## α-cristobalite SiO₂(101) with a single-silanol density of 4.9 nm⁻², band of the bend of OH bonded to Hf and Si (one mode per cell) at the reacting site after the step O-HfCl3* + iPrOH → O-HfCl2(OiPr)* + HCl (earlier: HfCl4 binds at O-H and loses Cl as HCl), cell area 1.6 nm²
DFT-PBEsol results
remark: not checked against measurements; another conformer than in r2SCAN+rVV10; the product may have lower forms; rough, from few k-points
in-plane infrared intensity Ix + Iy per cell: 120 km/mol